DFT results

Nb substituting for Al at the Σ5 (310)[001] symmetric tilt grain boundary in CsCl-type RhAl, one solute atom per 0.84 nm²; PBEsol (remark: not checked against measurements); ΔE_seg for the lowest-energy segregation site, bulk RhAl substitutional reference (negative = attractive) -1.04 eV